Simulation summary

1. H-covered (000-1) surface of GaN, reaction H* + H* → H2(g) (recombinative desorption) at two neighbouring top atoms (N-H and N-H), fractional H surface coverage 0.75, slab supercell with 1.05 nm² surface area per side: HSE06-D3(BJ)//r2SCAN+rVV10 (remark: not checked against measurements) ΔE_rxn (separated products) 5.17 eV
2. H abstraction from adsorbed cyclo[CH2CH2CH2CH2CH] giving adsorbed cyclo[CH2CH2CH2CHCH] and adsorbed H on Al-terminated θ-CuAl2(001): r2SCAN+rVV10//rev-vdW-DF2 (remark: not checked against measurements) reaction energy E_rxn, non-interacting separate adsorbates 0.02 eV
3. the reaction AlHI2* → AlHI* + I* on Al-terminated Al3Ti(110): rev-vdW-DF2 (remark: this method puts whole depositions too far uphill) reaction energy E_rxn, non-interacting separate adsorbates 0.26 eV
4. amorphous SiO2 with 4.1 OH per nm², reaction O-H* + Si(OH)(OtBu)3 → O-Si(OtBu)3* + H2O (Si(OH)(OtBu)3 = tris(tert-butoxy)(hydroxy)silane), 1.45 nm² cell: ωB97M-V//r2SCAN+rVV10 (remark: not checked against measurements; one patch of a glass that a learned potential made; the slab has a lower form) ΔE_rxn (separated reactants → adsorbed products) -1.22 eV, overall reaction energy, separated reactants to separated products -1.15 eV, product desorption energy 0.07 eV
5. OH-terminated amorphous HfO2 (6.7 OH nm⁻²), reaction [C2H3O2]* + Ru(tmm)(CO)3 → [C2H3O2]Ru(tmm)(CO)2* + CO (Ru(tmm)(CO)3 = tricarbonyl(trimethylenemethane)ruthenium) at a full inhibitor layer of acetic acid (bound by AcOH + OH* → C2H3O2* + H2O; 6.7 per nm²), 1.19 nm² surface unit cell: HSE06-D3(BJ)//r2SCAN+rVV10 (remark: not checked against measurements; one patch of a glass that a learned potential made) ΔE_rxn (separated reactants → adsorbed products) 0.53 eV, overall reaction energy, separated reactants to separated products 0.76 eV
6. the reaction BHCl2* → BCl2* + H* on Mo(110): rev-vdW-DF2 (remark: not checked against measurements) reaction energy E_rxn, non-interacting separate adsorbates 0.08 eV
7. Cl-covered Ta(110) (4.9 Cl atoms per nm² on the terrace), etch step *TaCl3 + *Cl → TaCl4(g) (the Ta is an adatom, and takes Cl from the terrace), surface unit cell of 1.23 nm²: r2SCAN+rVV10 (remark: not checked against measurements) reaction energy to the adsorbed product in its most stable configuration found 0.34 eV
8. loss of one H atom from adsorbed NH2NH to the Rh(211) surface, leaving NH2N* and H*: optB88-vdW//rev-vdW-DF2 (remark: not checked against measurements) reaction energy E_rxn, non-interacting separate adsorbates 0.01 eV
9. otherwise H-passivated Si(001)-2×1 surface with Ge as the topmost atomic layer, reaction PHC(CH3)3* → PH2* + CH2C(CH3)2(g) (β-hydride elimination; the group's β H atom goes to the P atom that bore the alkyl) at the two atoms of one dimer (Ge-PHC(CH3)3 and Ge-H), surface cell area 2.36 nm²: ωB97M-V//r2SCAN+rVV10 with a CCSD(T) cluster correction (remark: not checked against measurements) ΔE_rxn (separated products) 1.20 eV, ΔE_r to the adsorbed product state, prior to desorption 0.97 eV, E_des of the gaseous product 0.23 eV
10. the reaction NH3* + Br* → NH2* + HBr* on Si-terminated TiSi(210) (axes b < c < a): rev-vdW-DF2 (remark: not checked against measurements) reaction energy E_rxn, non-interacting separate adsorbates 1.49 eV
11. the reaction CH2C(O)CHC(CH)O* → CH2C(O)CHC(C)O* + H* on Ru(10-11): rev-vdW-DF2 (remark: not checked against measurements) reaction energy E_rxn, non-interacting separate adsorbates -0.41 eV
12. the reaction SiHI3* → SiI3* + H* on Si-terminated C49-TiSi2(021) (axes a < c < b): rev-vdW-DF2 (remark: not checked against measurements; the surface itself rearranges; an adsorbate has partly split) reaction energy E_rxn, non-interacting separate adsorbates -1.10 eV
13. elementary step AlH(CH3)2* + TaF5* → AlH(CH3)2F* + TaF4* on Al-terminated Al3Ta(110): r2SCAN+rVV10//rev-vdW-DF2 (remark: this method puts whole depositions too far uphill) reaction energy E_rxn, non-interacting separate adsorbates -0.14 eV
14. dissociation of adsorbed Ti(NH2)I2 into adsorbed Ti(NH2)I and I on the N/Ti-terminated TiN(100) surface: r2SCAN+rVV10//rev-vdW-DF2 (remark: this method puts whole depositions too far uphill) reaction energy E_rxn, non-interacting separate adsorbates 0.52 eV
15. H2O* + O* → 2 OH* on the W(110) surface: r2SCAN+rVV10//rev-vdW-DF2 (remark: not checked against measurements) reaction energy E_rxn, non-interacting separate adsorbates -0.12 eV
16. BHOC(CF3)(CHC(CF3)(O))* → BOC(CF3)(CHC(CF3)(O))* + H* on Ir(211): r2SCAN+rVV10//rev-vdW-DF2 (remark: not checked against measurements) reaction energy E_rxn, non-interacting separate adsorbates -1.31 eV